When a nearest-neighbor Ba_Hf–Ba_Hf pair in monoclinic HfO2 (P21/c) (charge -1, spin 1/2, about C1 symmetry, nucleus: Hf with 7 O at 2.07 to 2.32 Å, 3.79 Å from the atom with the most spin) is calculated with r2SCAN on HSE06 geometries (remark: this charge is never the stable one), the Voronoi atomic spin population ρ is 0.011 electrons. When a nearest-neighbor V_Si–Li_i pair in diamond cubic Si (charge +1, spin 1, about C3v symmetry, nucleus: Si with 4 Si at 2.36 to 2.37 Å, 3.69 Å from the atom with the most spin, mean of 3 alike) is calculated with r2SCAN on HSE06 geometries, the Voronoi atomic spin population ρ is 0.036 electrons. We ran HSE06 hybrid DFT on a defect pair of a C antisite on the Si site and a vanadium atom occupying a Si lattice site in 4H-SiC (4H polytype, charge -1, spin 1, on the quasi-cubic site of Si and the quasi-cubic site of Si, about C1 symmetry, nucleus: Si with 4 C at 1.85 to 1.90 Å, 3.03 Å from the atom with the most spin) and found that its Voronoi atomic spin population ρ is 0.007 electrons, its s-orbital spin population in the atom's PAW sphere is 0.004 electrons, its site-projected net spin of p character (PAW sphere) is 0.003 electrons and its atomic d spin population ρ_d (PAW sphere) is 0.001 electrons. We ran r2SCAN on HSE06 geometries on Bi on Ge's site next to S on Ge's site in diamond-cubic Ge (Fd-3m) (at the measured lattice, charge 0, spin 1/2, about Cs symmetry, nucleus: Ge with 4 Ge at 2.45 Å, 6.15 Å from the atom with the most spin, mean of 2 alike) (remark: this charge is never the stable one; sensitive to the k-mesh) and found that its Voronoi atomic spin population ρ is 0.027 electrons. When Ge on La's site next to interstitial O in hexagonal La2O3 (P-3m1) (charge 0, spin 1/2, about C1 symmetry, nucleus: La with 7 O at 2.37 to 2.67 Å, 2.63 Å from the atom with the most spin) is calculated with HSE06 hybrid DFT (remark: this charge is never the stable one), the Voronoi atomic spin population ρ is -0.002 electrons and the atomic d spin population ρ_d (PAW sphere) is -0.001 electrons. We ran PBEsol on HSE06 geometries on a nearest-neighbor C_O–F_O pair in HfZrO4 (Pc) (polar orthorhombic phase, Hf and Zr in alternate (001) planes, charge -2, spin 1/2, on the O site with 1 Hf and 2 Zr at a mean 2.11 Å and the O site with 2 Hf and 2 Zr at a mean 2.19 Å, about C1 symmetry, nucleus: F with 2 Zr at 2.14 to 2.37 Å and 1 Hf at 2.27 Å, part of the defect, 2.14 Å from the atom with the most spin) and found that its Voronoi atomic spin population ρ is 0.015 electrons. When Hg_Si in zinc-blende SiGe (F-43m) (an ordered alloy, charge +1, spin 3/2, about Td symmetry, nucleus: Si with 4 Ge at 2.40 Å, 6.8 Å from the atom with the most spin, mean of 12 alike, the lower in isotropic coupling's size of 2 such) is calculated with r2SCAN on HSE06 geometries (remark: the ground state is unsure; probably depends on the cell's size; sensitive to the k-mesh), the Voronoi atomic spin population ρ is 0.004 electrons. When a nearest-neighbor C_O–Zn_Al pair in alpha-Al2O3 (R-3c) (charge +2, spin 1/2, about C1 symmetry, nucleus: C with 2 O at 1.41 to 1.42 Å, 1 Zn at 2.11 Å and 1 Al at 2.18 Å, part of the defect and with the most spin) is calculated with r2SCAN on HSE06 geometries, the Voronoi atomic spin population ρ is 0.599 electrons.